[r2SCAN] Ti3MoGa2 (Cmmm): a = 4.290 angstrom, b = 12.94 angstrom, c = 3.370 angstrom, D_calc = 6.728 g cm⁻³, average distance from each atom to its closest neighbor = 2.688 angstrom
[PET-MAD-S 1.6 (machine-learned potential)] GaAl3BSb5 (R3m): compression modulus = 55 GPa